When interstitial H in amorphous In-Ga oxide (In:Ga = 2:1) (mean over sites) is calculated with r2SCAN (remark: a learned potential made the glass; probably too shallow; leaves out levels buried in the valence band, so may be too shallow), the position of the filled H Kohn–Sham state relative to the CBM at charge -1 is -1.08 eV.
When H interstitial in an amorphous In-Ga mixed oxide (In:Ga = 1:1 by moles of metal) (site-averaged) is calculated with DD-PBE0 (remark: a learned potential made the glass; leaves out levels buried in the valence band, so may be too shallow), the position of the filled H Kohn–Sham state relative to the CBM at charge -1 is -3.08 eV.